Calculated properties

Within PBEsol (on a learned potential's structures, which DFT didn't relax again where its forces were small, with any size correction from that potential's own relaxations), CaPuO4 in R-3m (ion: H, by: interstitial, directions: 1) is found to have a migration barrier for interstitial H along the easiest path of 0.13 eV.
Within GGA-PBEsol, the (0 0 1) surface of platinum lead antimonide Pt2PbSb in No. 59 is found to have a surface energy of 0.64 J/m².
Within r²SCAN, GeSi3C4 in P63mc is found to have a density of 3.97 g/cm³, an energy above competing phases of 99 meV/atom and a cohesive energy of 6.17 eV/atom.
silver metaborate in No. 9 was studied in r2SCAN, without spin-orbit coupling, over all directions, where its electron effective mass equals 0.86 electron masses.
Within r2SCAN+rVV10, the (0001) surface of zirconium nitride fluoride in No. 166 is found to have a surface energy of 0.66 J/m².
Within r²SCAN, the iron cadmium boride Fe3Cd2B in No. 213 is found to have a largest atomic moment of 2.58 μB, a magnetisation of 1.06 T, a size of the spin polarisation at Fermi level of 19 % and a lead of parallel spins over the best other order of 73 meV per magnetic atom.
Within HSE, Cu2MgZrO4 in P2/m is found to have a calculated band gap of 3.15 eV.
Within r²SCAN, the scandium hafnium nitride Sc2Hf3N6 in No. 12 is found to have a bulk modulus of 198 GPa.
Within r2SCAN+rVV10, KNaH4N6O18 in No. 1 is found to have a calculated band gap of 3.31 eV.
the scandium tantalum carbide Sc4Ta2C5 in No. 8 was studied in r²SCAN, where its density equals 6.84 g/cm³, its energy above competing phases equals 22 meV/atom, its cohesive energy equals 7.14 eV/atom and its states at Fermi level equals 0.30 per eV per atom.
the barium bismuth vanadium oxide Ba12BiV7O32 in No. 8 was studied in r²SCAN, where its formation energy equals -2.99 eV per atom.
MgBe2SeS2 in Imm2 was studied in r2SCAN+rVV10, where its magnetic moment equals 0.00 μB per atom.
Within r2SCAN+rVV10, the (010) surface of LiSn2O3(OH)3 in Cm is found to have a surface energy of 1.82 J/m².
Within r²SCAN, intermetallic ThFe3Hg2 in No. 191 is found to have a largest atomic moment of 2.89 μB, a magnetisation of 0.00 T, a size of the spin polarisation at Fermi level of 0.00 % and a lead of parallel spins over the best other order of -18 meV per magnetic atom.
Within r2SCAN+rVV10, the rubidium magnesium fluoride Rb4MgF6 in No. 167 is found to have a density of 3.96 g/cm³, an energy above competing phases of 30 meV/atom and a cohesive energy of 4.16 eV/atom.
Cs2HgSe in Fm-3m was studied in r2SCAN+rVV10, where its shear modulus equals 9 GPa and its Young's modulus equals 23 GPa.
Within r2SCAN+D4, BiTeI in P3m1 is found to have an exfoliation energy of 12.4 meV/Å².
Within HSE, the gadolinium tantalum tungsten oxide Gd8Ta7WO32 in No. 5 is found to have a calculated band gap with spin-orbit coupling of 2.06 eV.
Within r2SCAN+rVV10, the (1 0 1) surface of CdMg8Na7OF23 in No. 1 is found to have a surface energy of 0.84 J/m².
cubic rubidium telluride was studied in r2SCAN+rVV10, where its formation energy equals -1.19 eV per atom.
the platinum copper bismuth antimonide Pt2Cu3Bi2Sb4 in No. 164 was studied in r2SCAN+D4, where its calculated band gap equals 0.00 eV.
The (1 1 0) surface of intermetallic ScHfFe4 in No. 216 was studied in r²SCAN, where its surface energy equals 2.45 J/m².
the lithium bismuth magnesium oxide Li3BiMg2O6 in No. 70 was studied in r2SCAN+rVV10, averaged at 300 K, where its mean hole mass equals 2.80 mₑ.
the gallium tin fluoride GaSnF7 in No. 4 was studied in r2SCAN+rVV10, where its shear modulus equals 48 GPa and its Young's modulus equals 102 GPa.